DFT results

r²SCAN+D4 run on CdZnSSe in P-4m2 (remark: doubtful: it includes the strain energy of another functional's geometry) finished: energy of formation = -0.85 eV per atom
DFT-HSE06 run on SrSnSeO₆ in P312, #149 finished: energy of formation = -1.56 eV per atom
DFT-PBEsol run on Sc2HfN2 in Immm finished: energy of formation = -1.64 eV per atom
r²SCAN-L run on AlB₃P₂Sb₂ in Cmm2, #35 finished: energy of formation = 0.14 eV per atom
DFT (LDA) run on ZrIr2In in P4/mmm finished: energy of formation = -0.57 eV per atom
PET-OMAD-S (machine-learned potential) run on CuCNSe in R3m, #160 finished: energy of formation = 0.28 eV per atom
BLYP run on Zr₂N in R-3m, #166 finished: energy of formation = -1.29 eV per atom
DFT-HSE06 run on HfRuNiZn in Pmmm, #47 (remark: doubtful: it includes the strain energy of another functional's geometry) finished: energy of formation = -0.51 eV per atom